{"compound": "amorphous oxide with a metal composition of In:Ga:Zn = 10:1:1", "system": "Ga atom (neighbours O at 1.83, 1.85 and 1.87 Å; H at 1.63 Å; nearest metal Ga at 2.98 Å; 1.63 Å from the defect) at an O vacancy holding one H (charge +1; as H on metal; the missing O was bonded to 2 Ga and 1 Zn; nearest metals Ga at 1.8 Å, Zn at 1.9 Å, Ga at 2.8 Å, Ga at 3.2 Å and In at 3.5 Å)", "method": "LAK on r²SCAN geometries", "remark": "such values missed their lab check; a learned potential made the glass", "⁷¹Ga quadrupolar coupling constant C_Q [MHz]": -6.7, "electric-field-gradient (EFG) asymmetry η": 0.12}
{"compound": "Ia-3 In₂O₃ with 4.8×10²⁰ Bi atoms/cm³ occupying 1.56% of the In positions", "system": "periodic neutral impurity centers of point group -3, first coordination shell of 6 O, pristine r2SCAN lattice vectors, non-SOC calculation", "method": "TASK on r²SCAN geometries", "remark": "not checked against measurements; another form is close in energy, and other methods may prefer it", "theoretical in-gap impurity band centroid above the valence band edge [eV]": 1.09, "theoretical E_min − E_VBM for the impurity band in the gap [eV]": 1.04, "theoretical energy above the VBM of the top of the impurity band in the bandgap [eV]": 1.10, "occupied fraction of the impurity-derived gap states [%]": 100, "in-gap IB weight on Bi [%]": 25, "percentage of the dopant-induced band in the gap residing on the atoms next to bismuth [%]": 61}
{"compound": "Ru(0001) (clean surface)", "system": "ordered monolayer of the amine C10H6F17N (R-NH2 → RNH2*, R = 1H,1H,2H,2H-perfluorodecyl), 3.17 × 10¹⁴ molecules/cm², 2 per cell", "method": "rev-vdW-DF2", "remark": "this kind of calculation missed its lab check; such tilts were far too large", "average tail tilt angle from the surface normal [°]": 35}
{"compound": "cleavage of Si(SiH₃)F₂-H at the Si-H bond by OH⁻ in the presence of N(CH₃)₄⁺ in aqueous solution, as a model of silicon", "system": "3 more waters included explicitly, 1 mol dm⁻³ etchant with its components already associated, proceeds associatively", "method": "ωB97M-V/SMD//B3LYP-D4", "remark": "this method missed its lab check; in ωB97M-V/SMD it lies below a neighboring minimum, so is no barrier from that side", "free energy of the third transition state (2 hydrogen transfers) relative to the isolated reactants at 25 °C [kJ/mol]": -0.1}
{"compound": "MgAl₂O₄ spinel", "space_group": "Fd3̄m", "system": "Ti on the Mg site", "method": "DD-RSH-CAM", "remark": "less sure for a partly filled d or f shell; the host's gap may be too wide; this method missed its lab check", "(+2/+1) defect level above the top of the valence band [eV]": 4.54, "(+2/+1) defect level below the bottom of the conduction band [eV]": 4.70, "(+1/0) defect level above the top of the valence band [eV]": 6.47, "(+1/0) defect level below the bottom of the conduction band [eV]": 2.76}
{"compound": "alpha-MoTe₂", "system": "La on the Mo site", "method": "HSE", "remark": "the carriers may be the host's own; less sure for a partly filled d or f shell; not checked against measurements", "(0/−1) defect level above the top of the valence band [eV]": 0.42, "(0/−1) defect level below the bottom of the conduction band [eV]": 0.79, "(−1/−2) defect level above the top of the valence band [eV]": 0.73, "(−1/−2) defect level below the bottom of the conduction band [eV]": 0.48}
{"compound": "the aqueous cleavage of the Zn-Se bond of Zn(OH)(H2O)2-SeH (a cluster model of ZnSe) by OH⁻", "system": "3 further explicit waters, etchant at 1 mol/L, hydrolysis", "method": "ωB97M-V/SMD//B3LYP-D4", "remark": "this method missed its lab check; the metal has fewer neighbors than in many solids, so may react far more easily than its film; the metal may hold too few waters; ωB97M-V's barriers on metals are below measured ones", "gas-phase electronic contribution to the activation free energy at 25 °C [kJ/mol]": 60.6, "implicit solvation contribution to the free energy barrier at 25 °C [kJ/mol]": -15.3, "ΔZPVE term in ΔG‡ (25 °C) [kJ/mol]": -2.8, "thermal enthalpy term ΔH‡_therm of the Gibbs energy of activation at 25 °C [kJ/mol]": 0.2, "ΔG‡ − ΔH‡ at 25 °C (entropic term, −TΔS‡) [kJ/mol]": -1.7}
{"compound": "amorphous-phase In₂O₃", "system": "O atom (bonded to 4 In at 2.09 to 2.37 Å), non-defective cell, melt-quench realization 7", "method": "r²SCAN with semicore states", "remark": "such values missed their lab check; a learned potential made the glass", "electric quadrupole coupling constant C_Q of the O-17 nucleus [MHz]": -1.27}
{"compound": "H-covered GaN(000-1)", "system": "reaction InCH3(g) + H* → InH(CH3)* (insertion in a surface bond) at a surface N atom, H on three top atoms in four, 1.05 nm² cell", "method": "RPBE//r²SCAN+rVV10", "remark": "not checked against measurements", "forward reaction barrier from the adsorbed state [eV]": 1.51, "apparent activation energy (TS relative to the separated reactants) [eV]": 1.12, "reverse barrier height Eb,rev [eV]": 1.08}
{"compound": "a Ga dangling bond (backed by three N) near the interface of HfO2 on GaN(0001)", "system": "0.7 Å into the GaN from interface 1, the Ga face, (0001), of GaN against HfO2, total charge 0, reaction: Ga• + HF → Ga-F + H", "method": "r²SCAN+rVV10 + transition-state theory with a kT/h prefactor", "remark": "one path at one site in one model; the released atom ends up bonded, not free; not checked against measurements", "log10 of the forward rate constant (s⁻¹) from the ZPE-corrected barrier at 125 °C": 4.9, "log10 of the forward rate constant (s⁻¹) from the ZPE-corrected barrier at 400 °C": 8.4}
{"compound": "amorphous In-Ga-Zn oxide (In:Ga:Zn = 2:1:3)", "system": "O atom (bonded to 1 Ga and 3 Zn; 2.77 Å from the defect) at interstitial H (charge -1; as H on metal; nearest metals In at 1.8 Å, Ga at 1.9 Å, Zn at 2.5 Å, Zn at 3.2 Å and In at 3.3 Å)", "method": "r²SCAN", "remark": "such values missed their lab check; a learned potential made the glass; usually not the lowest form at this charge; includes a lasting rearrangement of the glass", "electric quadrupole coupling constant C_Q of the O-17 nucleus [MHz]": 2.73, "electric-field-gradient (EFG) asymmetry η": 0.23}
{"compound": "3R-MoS₂", "system": "Er on the Mo site", "method": "DD-RSH-CAM", "remark": "the carriers may be the host's own; this method missed its lab check; 4f levels left out", "(−1/−2) defect level above the top of the valence band [eV]": 0.66, "(−1/−2) defect level below the bottom of the conduction band [eV]": 0.66}
{"compound": "the transition state of the gas-phase protolysis BCl3 + CH3SH → BCl2SCH3 + HCl", "system": "singlet path", "method": "ωB97X-D3(BJ)", "modulus of the imaginary frequency ω‡ [cm-1]": 993, "sum of Hirshfeld atomic charges Σq over the fragment from reactant 1 [e]": -0.22}
{"compound": "Cu", "space_group": "Fm3̄m", "system": "brittle cleavage along a (111) sheet of Ag solutes occupying Cu lattice sites, silver sheet concentration 6.03/nm², equivalent to 1 in every 3 primitive planar cells, neutral supercell, split at an interlayer distance of 2.06 Å and then relaxed, Ag on the exposed face", "method": "r²SCAN", "work function Φ (of the face with Ag) [eV]": 4.77}
{"compound": "isolated Ti adatom at the B-type step (triangular microfacet) on Mg(0001)", "method": "transition-state theory on r²SCAN+rVV10", "remark": "this method missed its lab check on barriers; the adatom is metastable, as it's lower once it enters or rearranges the surface", "interlayer mass-transport rate per path, hopping mechanism, downward, at 25 °C [s⁻¹]": 670, "interlayer mass-transport rate per path, hopping mechanism, downward, at 100 °C [s⁻¹]": 58000, "interlayer mass-transport rate per path, hopping mechanism, downward, at 250 °C [s⁻¹]": 9.2e+06, "interlayer mass-transport rate per path, hopping mechanism, downward, at 400 °C [s⁻¹]": 1.5e+08}
{"compound": "In-Zn-O in the amorphous phase (In:Zn at. ratio 1:2)", "system": "Zn atom (with a share of the trapped electrons; neighbours O at 1.96, 1.99 and 2.00 Å; nearest metal Zn at 2.72 Å; 3.24 Å from the defect) at an O vacancy holding one H (charge -1; as H on metal; the missing O was bonded to 2 In and 2 Zn; nearest metals Zn at 1.9 Å, In at 2.1 Å, In at 2.3 Å, Zn at 2.7 Å and Zn at 3.2 Å)", "method": "r²SCAN", "remark": "not checked against measurements; a learned potential made the glass; it may ionize in a larger cell; metals trap two of the electrons, and in HSE06 such forms are almost never as stable as charge +1; without the cell's charged background, about 0.2 eV higher per unit of positive charge; with the core hole its sign may differ", "initial-state Zn 1s core-level binding energy shift relative to the Zn average in the defect-free film [eV]": 0.31, "defect-induced initial-state shift in the Zn 1s binding energy of the same atom [eV]": 0.56}
{"compound": "unpassivated germanium (100) in the p(2×2) tilted-dimer structure", "system": "Mo atom (bonded to O and 4 Cl) of intact adsorbed MoOCl4, surface coverage 0.78 nm⁻²", "method": "r²SCAN ΔSCF on r²SCAN+rVV10 geometries", "remark": "not checked against measurements; at best metastable, as a reacted form is lower; less sure for a transition metal in a compound", "initial-state contribution to the Mo 3d5/2 core-level shift relative to Mo bonded to O and 4 Cl in gaseous MoOCl₄ [eV]": -3.01}
{"compound": "SiO₂(101) (α-cristobalite, 4.9 single silanols/nm²)", "system": "band of the antisymmetric Ti-Cl stretch of Cl bonded to Ti (mixed with the bend of OH bonded to Hf and Ti; skeletal bend at Ti bonded to three Cl and two O; the lower in wavenumber of 2 such; one mode per cell) at the reacting site after the step Hf-O-H* + TiCl4 → Hf-O-TiCl3* + HCl (earlier: HfCl4 binds at O-H and loses Cl as HCl, then H2O replaces the grafted group's Cl with OH, releasing HCl (three times)), simulation cell of 1.6 nm²", "method": "rev-vdW-DF2", "remark": "not checked against measurements; the product may have lower forms", "IR band intensity per simulation cell (electric field along the surface normal) [km/mol]": 7.8}
{"compound": "hydrogenated a-Si containing 10 atomic percent hydrogen (represented by H₁₂Si₁₀₈)", "system": "reaction Si-H + CH3OH → Si-OCH3 + H2 of one molecule with one Si-H bond, d(Si–H) = 1.5 Å, site selected for a low-lying TS, Si attacked (Si–H 1.50 Å, Si–Si 2.32, 2.36, 2.37 Å), H leaving (bonded to 1 Si)", "method": "r²SCAN+rVV10", "remark": "not checked against measurements; a learned potential made the glass; other bonds change too; some cells of the glass have a lower form", "reactant complex energy with respect to the isolated molecule and the empty glass [eV]": -0.30}
{"compound": "isolated GeO₂(100) slab of 6 cation planes built from the α-PbO₂-like Pbcn phase", "system": "orientation given for a 4.3 × 5.3 × 4.8 Å bulk cell, each surface carrying 1 adsorbed H₂O per 25 Å²", "method": "r²SCAN on r²SCAN+rVV10 geometries", "remark": "the same calculation in r2SCAN+rVV10 missed its lab check", "surface energy (mean of both faces, relative to the crystal and free H2O at 0 K) [J/m^2]": 0.51, "E_ads per H₂O on the clean slab (negative if exothermic) [eV]": -2.061}
{"compound": "Na and In co-doped wurtzite ZnO (16.7% and 16.7% of cation sites, respectively)", "system": "no applied stress, one quasirandom Zn₃₂Na₈In₈O₄₈ supercell, single-domain homogeneous reversal by way of the h-BN-type structure", "method": "r²SCAN+rVV10", "remark": "not checked against measurements", "ΔEsw (switching barrier) [meV per formula unit]": 27.6, "energy offset of the reversed-polarization state from the starting state, without dopant migration [meV per formula unit]": -6.2, "spontaneous polarization Ps (half the switched charge along c) [μC/cm²]": 74.3}
{"compound": "In-Ga-O in the amorphous phase (In:Ga at. ratio 2:1)", "system": "Ga atom (bonded to 4 O at 1.79 to 1.95 Å), non-defective cell, melt-quench realization 7", "method": "r²SCAN with semicore states", "remark": "such values missed their lab check; a learned potential made the glass", "⁷¹Ga quadrupolar coupling constant C_Q [MHz]": 26.7}
{"compound": "pristine monoclinic HfO₂(001)", "system": "C atom (in C2H5O; bonded to 2 H, O and C) of reacted Si(OEt)4 (split into C6H15O3Si (on Hf and O) and C2H5O (on Hf)), surface coverage 0.95 nm⁻²", "method": "r²SCAN ΔSCF on r²SCAN+rVV10 geometries", "remark": "its lab check passed, but had no case like this; the surface is metastable, as it has a lower form; other products may be lower", "C 1s BE (vs. E_vac of the adsorbate-free surface, one-point calibration to experiment) [eV]": 291.80}
{"compound": "Al(111) surface, no adsorbates or surface termination groups", "system": "reaction Cl* + H* → HCl (ligand's removal by adsorbed hydrogen; following HCl → Cl* + H*), surface supercell of 1.10 nm²", "method": "transition-state theory on r²SCAN+rVV10", "remark": "not checked against measurements", "log k (base 10, s⁻¹), 100 °C": -2.8, "log k (base 10, s⁻¹), 200 °C": 0.6, "log k (base 10, s⁻¹), 300 °C": 2.8, "log k (base 10, s⁻¹), 400 °C": 4.4}
{"compound": "amorphous InGaZn₄O₇ with an amorphous Al₂O₃ overlayer", "system": "O atom (bonded to 1 H at 0.97 Å, 1 Ga at 1.88 Å, 1 Zn at 1.96 Å and 1 In at 2.30 Å; bonded to the added H; 4.2 Å into the amorphous InGaZn4O7 from the interface) at C on O's site with added H (charge +7; 2.8 Å into the amorphous InGaZn4O7 from the interface) in a stack", "method": "HSE06 ΔSCF", "remark": "atoms' shifts narrowly missed their lab check; one small model of the interface; includes a wider rearrangement of the stack; an unsure alignment; atoms move off their sites", "O 1s chemical shift from the average binding energy in the bulk-like region of the amorphous InGaZn₄O₇ in the absence of the defect [eV]": 3.05}
{"compound": "GaSb", "space_group": "F-43m", "system": "Be on Ga's site at the Ga core of the 30° Shockley partial, Burgers vector 1/6⟨112⟩, line along ⟨110⟩, glide plane (111), core structure: glide set, with its core atoms paired along the line, one defect per 17.3 Å of line", "method": "r²SCAN", "distance between Be and its closest neighboring atom at the core, charge -1 [Å]": 2.45, "Löwdin charge on Be at the dislocation core in charge state -1 [e]": 1.30, "lowest-energy site to core center distance (q = -1) [Å]": 4.1, "excess Voronoi cell volume in the defect-free core at its preferred segregation site (charge state -1) [%]": -0.8}
{"compound": "amorphous oxide with a metal composition of In:Ga:Zn = 1:4:1", "system": "O atom (bonded to 2 Ga and 1 Zn; 3.80 Å from the defect) at interstitial H (charge +1; as a hydroxyl; nearest metals Zn at 2.5 Å, Ga at 2.6 Å, In at 2.6 Å, Ga at 2.8 Å and Ga at 2.8 Å)", "method": "r²SCAN", "remark": "not checked against measurements; a learned potential made the glass; includes a lasting rearrangement of the glass; without the cell's charged background, about 0.2 eV higher per unit of positive charge; with the core hole its sign may differ", "initial-state O 1s core-level binding energy shift relative to the O average in the defect-free film [eV]": -0.22, "defect-induced initial-state shift in the O 1s binding energy of the same atom [eV]": 0.12}
{"compound": "amorphous Ga-Zn oxide (Ga:Zn = 1:5)", "system": "O atom (bonded to 4 Zn; 3.77 Å from the defect) at interstitial H (charge +1; as a hydroxyl; nearest metals Zn at 2.5 Å, Zn at 2.5 Å, Ga at 2.7 Å, Zn at 2.9 Å and Zn at 3.3 Å)", "method": "LAK on r²SCAN geometries", "remark": "such values missed their lab check; a learned potential made the glass", "electric quadrupole coupling constant C_Q of the O-17 nucleus [MHz]": 1.47}
{"compound": "alpha-Al₂O₃", "system": "Ta on the Al site, total magnetization (μB): 3 for q = -1, 2 for q = -2", "method": "r²SCAN", "remark": "one vibration describes it poorly; from an extrapolated curve; such barriers missed their lab check, and real ones can be far lower", "Marcus activation energy for electron capture by the defect in charge state -1 [eV]": 0.57, "Marcus barrier for hole capture in charge state -2 [eV]": 1.91}
{"compound": "interstitial O near the interface of Al2O3 on GaN(0001)", "system": "0.1 Å into the amorphous Al2O3 from interface 2, the N face, (000-1), of GaN against Al2O3, bonded to 3 Al at charge 0, bonded to 3 Al at charge -2, Fermi level at the VBM of GaN, against O2 molecules", "method": "HSE", "remark": "one site in one model; the defect moves or rebonds away from this site; not checked against measurements", "ΔEf, charge state 0 [eV]": 0.56}
{"compound": "amorphous oxide with a metal composition of In:Ga:Zn = 2:3:1", "system": "O atom (bonded to 3 In and 1 Ga; to 2 In and 1 Ga without the defect; 3.74 Å from the defect) at an O vacancy (charge 0; the missing O was bonded to 2 In, 1 Ga and 1 Zn; nearest metals Zn at 1.6 Å, Ga at 1.7 Å, In at 2.4 Å, In at 2.6 Å and In at 3.5 Å)", "method": "r²SCAN", "remark": "such values missed their lab check; a learned potential made the glass", "electric quadrupole coupling constant C_Q of the O-17 nucleus [MHz]": 3.94, "electric-field-gradient (EFG) asymmetry η": 0.62}
{"compound": "a bilayer of boron phosphide on MoSSe (S-Mo-Se from the bottom) in AbA Cb stacking", "system": "sites lettered from the bottom, anions in capitals, strained to a common lattice", "method": "optB86b-vdW", "remark": "not checked against measurements", "valence band edge Ev relative to the vacuum above the top surface [eV]": -5.107, "conduction band edge with respect to the vacuum level above the slab [eV]": -4.407}